Q: What does r2SCAN+rVV10 give for the AsF7Pb (-131) surface [P-1] (outermost layer half a layer of F, subsurface half a layer of As2F10, 2 F, Pb, Pb, half a layer of F and As2F10)?
A: The out-of-plane displacement of outer fluorine atoms (positive away from the slab centre) is 0.06 Å.

Q: What does DD-RSH-CAM give for interstitial Si in TiSiO4 [F-43m] (remark: further charges may be stable)?
A: The (+1/+2) defect level above the top of the valence band is 3.30 eV, the (+1/+2) defect level below the bottom of the conduction band is 6.18 eV, the (0/+1) defect level above the top of the valence band is 7.71 eV and the (0/+1) defect level below the bottom of the conduction band is 1.77 eV.

Task: estimate the HSE result for the Be8Na6O11 (100) surface [P-1] (outermost layer 2 Be, subsurface Be, from the bulk band edges).
Answer: ionisation energy 6.0 eV

Q: What does r2SCAN with HSE06 band edges give for Al_Si in CaHNaO4Si [P2_1] (remark: further charges may be stable)?
A: The no-phonon line energy for electron trapping by the defect in charge state 0 is 4.35 eV, the reorganisation energy λ for electron capture by a centre of charge 0 is 1.46 eV, the mean phonon energy ħω for electron capture at q = 0 is 75 meV, the lower limit on the Huang–Rhys factor for electron capture by a center of charge 0 is 19.4, the classical energy barrier to non-radiative electron capture by the defect in charge state 0 is 1.43 eV and the luminescence peak if a centre of charge 0 captures an electron radiatively is 2.89 eV.

Q: What does r²SCAN give for CRu3Zr [Pm-3m]?
A: The Ru–C nearest-neighbor distance is 2.04 Å and the Zr–Ru nearest-neighbor distance is 2.88 Å.

Q: What does r2SCAN+U give for the Mo3O14P2Sr (10-1) surface [P2_1/m] (outermost layer O, subsurface MoO3, from the bulk band edges)?
A: The ionisation energy is 5.9 eV.

Task: estimate the HSE result for the (011) surface of C12H16CuN4O4 [P21/c] (ending in H over 4 H (out of CH4), C (out of CH4) and C2H, from the bulk band edges).
Answer: ionisation energy 5.5 eV

Task: estimate the r²SCAN result for the IrMoTa6 (001) surface [I4/mmm] (outermost layer 2 Ta, subsurface 2 Ta and 2 Ta).
Answer: vacuum work function 4.0 eV